[r2SCAN+rVV10] zinc blende boron phosphide [F-43m]: highest phonon at Γ with LO-TO splitting = 826 cm⁻¹, LO phonon at Γ = 826 cm⁻¹; vs measured: zone-centre LO phonon = 830 cm⁻¹ (298 K)